According to SevenNet-l3i5 (machine-learned potential), TiWCrC3 [P3m1] (remark: without LO-TO splitting) has a highest zone-center phonon of 743 cm-1.
At the PBEsol level, Li2CdGeSe2Te2 [C2] shows a lowest optical phonon at the zone centre (negative if imaginary) of 43.07 cm⁻¹.
According to PBEsol+D3(BJ), Sr2AuSb [Amm2] has a calculated band gap of 0.00 eV.
At the PET-OMat-S (machine-learned potential) level, B2NP [P-4m2, tetragonal] shows a bulk modulus of 225 GPa.
According to r²SCAN, K2HgSiSe4 [I-42m, tetragonal] (ε_[001] = -1.2%, uniaxial) has a lowest optical phonon at the zone centre (negative if imaginary) of 33.57 cm⁻¹, a mean electronic relative permittivity of 5.199, a long-wavelength refractive index (mean over directions) of 2.280 and a birefringence (extraordinary less ordinary index) of 0.434.
At the r²SCAN level, Ba4Cd2Sb3P [Cm] (remark: without LO-TO splitting) shows a highest zone-center phonon of 226 cm-1.
At the PET-OMat-S (machine-learned potential) level, Si5GeSn4 [I-4m2] (at 8 GPa) shows a lowest optical phonon at the zone centre (negative if imaginary) of 45.07 cm⁻¹.
According to LC-ωPBE, AuAl3As2Se2 [P-4m2, tetragonal] has a calculated band gap of 6.31 eV.
At the LAK level, SnGeSi2O8 [Immm] shows a volume of 9.3 Å³/atom.
At the MACE-MPA-0 (machine-learned potential) level, Ba2SrIn2 intermetallic [P-3m1, trigonal] shows a formation energy of -0.32 eV/atom.
According to r2SCAN+D3(BJ), Ba2Sr2CaO5 [Cm] (remark: doubtful) has an electron effective mass of 0.55 m_e.
At the PBEsol level, BaCaGa intermetallic [P4/nmm, tetragonal] shows an elastic constant C33 of 28.32 GPa, an elastic constant C44 of 9.55 GPa, a Drude plasma energy (mean over directions) of 3.501 eV, a Drude plasma energy (in the basal plane) of 4.006 eV, a Drude plasma energy (along c) of 2.162 eV and a resistivity times mean free path, ρλ (mean over directions) of 19.88 10⁻¹⁶ Ω m².
According to Stillinger-Weber (force field), Cd2Zn2S3Se [Pmm2, orthorhombic] (remark: without LO-TO splitting) has a highest zone-center phonon of 443 cm-1.
At the HSE06 level, SrZn2PbTeSe3 [Pm] (remark: without LO-TO splitting) shows a highest zone-center phonon of 227 cm-1.
According to PBEsol, BaPt2Al2 intermetallic [I4/mmm, tetragonal] has a bulk modulus of 79 GPa.
At the r²SCAN level, orthorhombic CrB shows a formation energy of -0.41 eV/atom. Measurements on it find a formation enthalpy of -75.4 kJ/mol, or -0.391 eV/atom (orthorhombic).